Q: What does LAK on r2SCAN geometries give for an O atom (bonded to 3 In; to 3 In and 1 Ga without the defect; 2.87 Å from the defect) at an O vacancy with one H 4.2 Å away (charge -1; as H on metal; the missing O was bonded to 1 In and 2 Ga; the metals nearest to the vacant site are Zn at 1.7 Å, In at 1.8 Å, In at 2.3 Å, In at 2.4 Å and Ga at 3.5 Å) in a-InGaZnO (In:Ga:Zn = 4:1:1) (remark: such values missed their lab check; a learned potential made the glass; metals trap two of the electrons, and in HSE06 such forms are almost never as stable as charge +1; the sign means little, as η is near 1)?
A: The quadrupole coupling C_Q of ¹⁷O is 2.83 MHz.

Q: What does DFT (r2SCAN) give for interstitial N in monoclinic ZrO2 (P21/c) (net spin 1 μB at charge 0 and 0 μB at charge -1, in a metastable form at charge 0) (remark: one charge is never the lowest (negative U); the host also self-traps holes; from an extrapolated curve; such barriers missed their lab check, and real ones can be far lower)?
A: The classical capture barrier from the configuration-coordinate curves (hole capture at charge -1) is 0.06 eV.

Task: estimate the PBE0-D3(BJ) on r2SCAN+rVV10 geometries result for the reaction Si-O + NH3 → Si-NH2 + H-O of one molecule with one Si-O bond in amorphous-phase TiSi2O6 (at one 1.61 Å bond picked for a low product, with the attacked Si bonded to 4 O, and the leaving O to 1 Si and 1 Ti at an angle of 159° to the bond) (remark: barely checked against measurements; a learned potential made the glass; other bonds change too; probably about 0.2 eV too low, to judge by coupled cluster on molecules; the search is unsure in glasses with a metal; the highest of 3 saddles).
Answer: activation barrier (from the molecule's lowest state beside the bond) 0.65 eV

Q: What does r2SCAN+rVV10 give for one triplet O2 molecule in amorphous HfO2 (at one cell's lowest site, centred 2.08 Å from the nearest atom of the undisturbed glass, closest contact O to O 2.29 Å, at rest) (remark: a learned potential made the glass; bonds of the glass change; the search can miss sites where the gas takes an electron or reacts; the gas is partly an ion, which semilocal DFT favours)?
A: The harmonic wavenumber of the guest with the glass held still (highest mode) is 1370 cm-1, the harmonic wavenumber of the guest with the glass held still (2nd highest mode) is 350 cm-1, the harmonic wavenumber of the guest with the glass held still (3rd highest mode) is 290 cm-1, the harmonic wavenumber of the guest with the glass held still (4th highest mode) is 230 cm-1, the harmonic wavenumber of the guest with the glass held still (5th highest mode) is 220 cm-1 and the harmonic wavenumber of the guest with the glass held still (6th highest mode) is 150 cm-1.

Q: What does r2SCAN+rVV10//rev-vdW-DF2 give for the decomposition of chemisorbed or physisorbed CCHN to surface-bound CHC and N on Co/Si-terminated CoSi2(110) (remark: the same calculation in rev-vdW-DF2 missed its lab check)?
A: The activation barrier from the adsorbed reactant is 0.95 eV.

Task: estimate the HSE06-D3//r2SCAN+rVV10 result for CO adsorbed on AlN(10-10), with one NH2 on each top Al and one H on each top N (coverage 1.08 per nm², intact) (remark: not checked against measurements).
Answer: adsorption energy (negative if bound) -0.19 eV

Task: estimate the r2SCAN-D4//ωB97X-D3(BJ) result for the gas-phase adduct of TiI4 with CH3SH preceding protonolysis to Ti(CH3S)I3 and HI (singlet) (remark: not checked against measurements).
Answer: enthalpy at 298 K relative to the separated reactants -26.8 kJ/mol

Q: What does PW6B95-D3(BJ)//ωB97X-D3(BJ) give for the gas-phase oxidative addition Ru(C2H5)Cp(CO) + HBr → RuH(C2H5)CpBr(CO) (remark: the same calculation in ωB97M-V missed its lab check on transition metals' reaction enthalpies; a species has a lower, rearranged form)?
A: The reaction enthalpy at 298 K is -58.5 kJ/mol.

Q: What does LAK on r2SCAN geometries give for a Ga atom (bonded to 5 O; 2.68 Å from the defect) at interstitial H (charge -1; as a hydroxyl; nearest metals Zn at 2.4 Å, In at 2.5 Å, In at 2.5 Å, Ga at 2.7 Å and Ga at 2.7 Å) in a-InGaZnO (In:Ga:Zn = 2:3:1) (remark: such values missed their lab check; a learned potential made the glass; metals trap two of the electrons, and in HSE06 such forms are almost never as stable as charge +1)?
A: The quadrupole coupling C_Q of ⁷¹Ga is 19.9 MHz.

Q: What does r2SCAN ΔSCF on r2SCAN+rVV10 geometries give for a surface Mg atom (bonded to 5 O, and to N of the adsorbate; 0.1 Å above the adsorbate-free surface's top heavy atom; one of 2 alike) beside intact adsorbed SiH2(NEt2)2 on bare, unpassivated (100) MgO (coverage 0.57 per nm²) (remark: its lab check passed, but had no case like this)?
A: The core-level Mg 2p3/2 binding-energy shift (relative to the substrate's own line) is 0.58 eV, the initial-state part of the Mg 2p3/2 shift (relative to the substrate's own line) is 0.51 eV and the final-state (screening) part of the Mg 2p3/2 shift (relative to the substrate's own line) is 0.07 eV.

Q: What does rev-vdW-DF2 give for BH3 adsorbed on Mo(321) precovered with 6.3 Br per nm² (1.11 nm² cell)?
A: The net Bader charge on the adsorbate is -0.79 e, the work function change on adsorption is 0.11 eV and the highest harmonic wavenumber of the adsorbate is 2052 cm-1.

Q: What does r2SCAN+rVV10 give for the Mo/o-Hf0.5Zr0.5O2/Mo stack in short circuit ((001)-oriented Pca2_1 film, (110)-oriented metal) (8 cation planes thick, ordered alloy, bcc Mo strained to fit the film, abrupt single-domain model, polarization counted from cubic fluorite, with Sc in place of all the outermost cations and 1/2 O removed for each outermost cation at its top interface, polarized toward the top interface, at the interface that the polarization points away from) (remark: not checked against measurements; the film became distorted at an interface)?
A: The areal density of contacts from the film's O to the electrode's Mo is 18.9 per nm², the shortest length of contacts from the film's O to the electrode's Mo is 2.07 Å, the mean length of contacts from the film's O to the electrode's Mo is 2.19 Å, the areal density of contacts from the film's Hf to the electrode's Mo is 12.6 per nm², the shortest length of contacts from the film's Hf to the electrode's Mo is 2.93 Å and the mean length of contacts from the film's Hf to the electrode's Mo is 3.39 Å.